First-principles data

* CH3CHOH adsorbed on Mo(110) precovered with 2.7 CH2CHCH2 per nm², 1.12 nm² cell: rev-vdW-DF2 shortest bond from adsorbate C to surface Mo 2.27 Å, shortest bond from adsorbate H to surface Mo 2.12 Å, shortest bond from adsorbate O to surface Mo 2.22 Å, longest C-H bond length within the adsorbate 1.15 Å, C-C bond length within the adsorbate 1.53 Å, C-O bond length within the adsorbate 1.50 Å